Calculations on Rb4TeSSe4 (Cm) (ε_biax = +0.8% in the (100) plane) with HSE06 yield a calculated band gap of 1.78 eV.